Calculated properties

LDA predicts that Lu2Si3O9 [P63/mcm, no. 193] (remark: doubtful) has a hole effective mass (harmonic mean over directions) of 3.229 m_0.

PBE gives HgCdMg3SSe4 [Pm, no. 6] ((001) plane strained biaxially by +2.4%) a hole effective mass (harmonic mean over directions) of 0.259 m_0.